Computed values

K-Co-In compound KCo2In9 in P6/mmm, #191 by DFT (LDA) => electronic density of states near the Fermi level (within about 0.4 eV) 0.326 states/eV per atom
Fe-Mn-Ni compound Fe2MnNi in P2/m, #10 by MACE-MPA-0 (machine-learned potential) (remark: not the ground state) => lowest optical-branch frequency at the BZ center (negative for an imaginary mode) 117.2 cm⁻¹